Simulation summary

With r²SCAN, we obtain for Hf-site Al paired with Hf-site Ti in ordered Hf0.5Zr0.5O2 (Pc, #7) (an ordered alloy, in its lowest form at each charge) (remark: its two charges lie on unlike sites or axes; not checked against measurements) a trap level E_t − E_v (−1/−2) of 3.49 eV, a shift per unit pressure of the (-1/-2) defect level measured from the valence band edge, E_T − E_V of 29 meV/GPa and a pressure coefficient of the energy separation from the (-1/-2) level up to the CBM of -16 meV/GPa. Calculations on an O atom (bonded to 2 Ga and 1 Zn; 2.58 Å from the defect) at an O vacancy (charge +2; the missing O was bonded to 2 Ga and 1 Zn; nearest metals Ga at 1.8 Å, Zn at 2.4 Å, Ga at 2.5 Å, Ga at 3.2 Å and Ga at 3.5 Å) in amorphous ternary oxide containing gallium and zinc in a mole ratio of 5 to 1 with HSE06 on r²SCAN geometries (remark: such values missed their lab check; a learned potential made the glass) yield a ¹⁷O quadrupolar coupling constant C_Q of 4.62 MHz. With PBEsol ΔSCF on r²SCAN+rVV10 geometries, we obtain for an F atom (bonded to Hf of the surface; accepting an H bond from O) of reacted SiMe3F (split into C3H9Si (on O) and F (on Hf)) on hydroxyl-covered monoclinic HfO2(-111) with OH densities of 2.3 nm⁻² (terminal) and 2.3 nm⁻² (bridging) (coverage 0.76 per nm²) (remark: not checked against measurements; other products may be lower) a core-level F 1s binding-energy shift (relative to F bonded to Si in gaseous SiMe3F) of -2.56 eV. With r²SCAN molecular dynamics, we obtain for the recoil ejection of SiI from the surface of hydrogen-terminated silicon (100)-(2×1) with singly capped dimer atoms and 1.7 × 10¹⁴ cm⁻² of iodine in place of hydrogen (kick along the outward normal to the group SiI as a whole, which has 3 Si-Si bonds to the surface and whose Si lies 2.28 Å below the highest atom, 1.18 nm² cell at 0 K, one trajectory after a recoil of 31.24 eV, the departing fragment being the kicked atoms with any ligands that hung on them, less any that have broken away) a sum of the atomic-sphere magnetic moments of the departing fragment at 62.64 fs of 0.00 μ_B and a sum of the atomic-sphere magnetic moments of the departing fragment at 72.18 fs of 0.00 μ_B. With r²SCAN (VASP), we obtain for interstitial Li atom at an intrinsic stacking fault (ISF) on (111) in cubic InSb (F-43m, #216) (charge +1) (remark: not checked against measurements; uncertain by about 0.005 eV from the potential step across the fault) a minimum segregation energy over sites in the planar fault, for the side of the polar fault on which the defect has the lower energy, negative if bound to the fault of 0.091 eV and a dopant segregation energy at the most favorable site near the fault, taken from the side of the polar fault with the lower dopant energy, negative values meaning segregation is favored of -0.006 eV. Calculations on CO adsorbed on Ge(111), with one H on each top Ge atom (coverage 0.80 per nm², intact) with r²SCAN+rVV10 (remark: not checked against measurements) yield an adsorption energy E_ads (negative = exothermic) of -0.07 eV. With PBEsol ΔSCF on r²SCAN+rVV10 geometries, we obtain for a surface O atom (bonded to Si, and to Sb of the adsorbate; 0.3 Å below the adsorbate-free surface's top heavy atom) beside the adsorbed product of the step O-Sb(OEt)2* + H → O-Sb(OEt)* + EtOH (earlier: Sb(OEt)3 binds at O-H and loses OEt as EtOH) on hydroxylated α-cristobalite SiO2(101) (single silanols, 4.9 OH/nm²) (coverage 0.61 per nm²) (remark: its lab check passed, but had no case like this; the product may have lower forms; less sure, as electrons probably drifted into a level that the hole pulls down) an O 1s BE (vs. E_vac of the adsorbate-free surface, one-point calibration to experiment) of 537.03 eV and an O 1s chemical shift referenced to the substrate's own O 1s line of -0.91 eV. With r²SCAN molecular dynamics, we obtain for the recoil ejection of Ti from the surface of TiN(100) with each replaced N exchanged for 3 Cl, 2.8 per nm², starting from the bare surface (kick along the outward normal to the Ti atom, which has 1 Ti-N and 4 Ti-Cl bonds to the surface and lies 0.48 Å below the highest atom, 0.71 nm² cell at 0 K, one trajectory after a recoil of 9.7 eV) a force on titanium directed back towards the surface at 8.67 fs of 2.49 eV/Å, a force on titanium directed back towards the surface at 18.09 fs of 1.38 eV/Å, a force on titanium directed back towards the surface at 26.35 fs of 2.50 eV/Å, a force on titanium directed back towards the surface at 37.24 fs of 3.91 eV/Å, a force on titanium directed back towards the surface at 50.48 fs of 2.81 eV/Å and a force on titanium directed back towards the surface at 64.02 fs of 1.95 eV/Å. With r²SCAN on HSE06 geometries, we obtain for O-site C paired with O-site C in baddeleyite (ZrO2) (charge -1, spin 1/2, on the O site with 4 Zr at a mean 2.21 Å and the O site with 3 Zr at a mean 2.09 Å, about C1 symmetry, nucleus: Zr with 6 O at 2.03 to 2.51 Å and 1 C at 2.26 Å, 2.26 Å from the atom with the most spin) (remark: not checked against measurements; this charge is never the stable one) a ⁹¹Zr nuclear quadrupole coupling constant (NQCC) of 38.5 MHz. With rev-vdW-DF2, we obtain for solid Pb(C14H23)2 (C14H23 has SMILES CC(C)c1cc(C(C)C)c(C(C)C)[cH-]1) (molecular crystal, space group P-1, 1 formula unit per primitive cell) (remark: this method missed its lab check on differences between like compounds) a zero-point energy change on sublimation of -4.2 kJ mol⁻¹. Calculations on a single layer of NbOI2-type TiOF2 (in a form with the cell's two metals shifted opposite ways, on its own relaxed lattice) with r²SCAN (remark: not checked against measurements; the polar form is unstable) yield an E_rel (reference: polar structure) of -47.22 meV per 8-atom cell. With r²SCAN, we obtain for a suspended 1.36 nm diameter [010]-oriented nanowire of orthorhombic PdSi (Pnma, #62) (34 atoms per repeat, as Pd17Si17) a fraction of bulk bonds broken in the ideal cut (bond cutoff 2.93 Å) of 20 % and a fraction of undercoordinated atoms in the ideal bulk-cut structure of 53 %. Calculations on a Si vacancy near the SiO2/relaxed Si0.5Ge0.5(001) interface (4.9 Å into the Si0.5Ge0.5 from interface 2, at a site bonded to 2 Ge + 2 Si) with TASK (remark: one site in one model; one charge is only metastable; not converged with the cell's size; the same calculation in HSE06 missed its lab check) yield a defect transition level (+1/0) above E_V of Si0.5Ge0.5 of -0.46 eV. With harmonic transition-state theory on rev-vdW-DF2, we obtain for the CH3CH(CH2)CH3 ligand dissociation Al(CH3CH(CH2)CH3)3* → Al(CH3CH(CH2)CH3)2* + CH3CH(CH2)CH3* on the Al/Sc-terminated (111) surface of Al3Sc at a N(CH3)2 precoverage of 3.4 nm⁻² (2.03 nm² cell) (remark: this method missed its lab check on clean surfaces' barriers; the layer rearranges into a higher form than its reference, and a lower one may exist; the barrier may be far too high, as the top wasn't joined to the reactant; getting through the layer probably has a higher barrier; no saddle, as the path falls straight to the products; may be too fast, as any rise to the separated fragments isn't counted) a base-10 logarithm of the forward reaction rate constant in s⁻¹ at 200 °C of 5.3, a base-10 logarithm of the forward reaction rate constant in s⁻¹ at 300 °C of 6.1, a base-10 logarithm of the forward reaction rate constant in s⁻¹ at 400 °C of 6.7 and a log10 γ (reaction probability per gas-phase collision with the surface, no blocking by the layer, 300 °C) of -8.6. With r²SCAN-D4//ωB97X-D3(BJ), we obtain for the gas-phase dissociative electron attachment e⁻ + Cu(acac)(py) → Cu(acac)⁻ + pyridine (acac: acetylacetonato, py: pyridine) (remark: not checked against measurements) a 0 K thermochemical threshold energy of 1.04 eV. Calculations on one Ca atom on free-standing monolayer 1H-WS2 with O in place of one S of the upper face (where it lands from below) with r²SCAN+rVV10 (remark: this method missed its lab check) yield a height above the mid-plane of the sheet of -3.63 Å.